1. tetragonal SnRu2Zr (space group P4/mmm, no. 123): r2SCAN+SOC calculated energy gap between occupied and unoccupied states 0.000 eV
2. CaS2O6, Na on the Ca site (Na_Ca) in a sheet, 1 in every 4 substituted: r2SCAN energy of substitution 5.46 eV
3. chalcopyrite ZnSiAs2 (space group I-42d), Ge substituting for Si, 1 in 8: DD-RSH-CAM calculated largest energy gap near the Fermi level 1.663 eV, calculated energy gap between occupied and unoccupied states 1.663 eV; vs measured: undoped ZnSiAs2 (chalcopyrite, I-42d): band gap = 1.7 eV (300 K, direct)
4. Au4YLa, (101) slab, t ≈ 10 Å, outermost Au atoms replaced with Cu: PBEsol density of states within about 0.2 eV of the Fermi energy 0.653 states/eV per atom
5. CaZn2GaAl (space group I-4m2), (100) surface, 8.1 Å film: EV93 (remark: doubtful) WF 3.44 eV
6. orthorhombic MnFe5GeGa (space group Amm2, no. 38): PBEsol mean Fe–neighbor distance (12 nearest neighbors) 2.524 Å
7. stannite-type ZnCu2GeTe4, As on the Zn site (As_Zn), 1 in every 4 substituted: r2SCAN lattice parameter along the a axis 6.094 Å, c-axis lattice parameter 11.94 Å, average bond length at the dopant site (4 nearest neighbors) 2.813 Å, relative change in volume per atom 1.889 %
8. cubic TaCoSr2O6 (space group Fm-3m, no. 225), Ir on the Co site (Ir_Co), 1 in every 4 substituted: r2SCAN (remark: doubtful) energy of substitution 3.01 eV